First-principles data

crystal & space group & system & experiment & method & remark & result \\
\hline
Zr$_{3}$N$_{2}$(0001) & R$\bar{3}$c, no. 167 & 10.4 Å film & - & LDA & - & work function 4.67 eV \\
Ba$_{3}$InO & Pm$\bar{3}$m, no. 221 & N$_\text{O}$, 12.5% N & - & PBEsol & - & density of states N(E) averaged over approximately E$_{F}$ ± 0.4 eV 0.775 states/eV per atom \\
rhombohedral LaAlO$_{3}$ & - & - & band gap 5.6 eV (perovskite) & DD-r2SCANH & - & calculated largest energy gap near the Fermi level 6.243 eV; calculated occupied-unoccupied gap 6.243 eV \\
CuHfNS & R$\bar{3}$m, no. 166 & Cl$_\text{S}$, 1 in 8 & - & r2SCAN & - & cell parameter a 3.648 angstrom; c 29.84 angstrom; mean dopant–neighbour distance over the 4 closest atoms 2.784 angstrom; atomic volume change ΔΩ/Ω$_{0}$ 2.272 % \\
Hf$_{2}$MnB$_{2}$ & P4/mbm, no. 127 & - & - & SevenNet-l3i5 (machine-learned potential) & - & E$_{form}$ -0.63 eV/atom \\
HfGeO$_{4}$ & C2/c, no. 15 & O$_\text{i}$ (q = 0), 24-atom cell, from the pure elements & - & MACE-MPA-0+D3(BJ) (machine-learned potential) & - & E$_{f}$ 2.51 eV \\
MgIn$_{2}$Te$_{4}$ & Ama2, no. 40 & - & - & WC & doubtful: it includes the strain energy of another functional's geometry & E$_{form}$ -0.41 eV/atom \\
CeAl$_{2}$Ge$_{2}$(11$\bar{2}$0) & P$\bar{3}$m1, no. 164 & 8.5 Å film & - & optB86b-vdW+SOC & doubtful: it includes the strain energy of another functional's geometry & surface energy 1.12 J m⁻² \\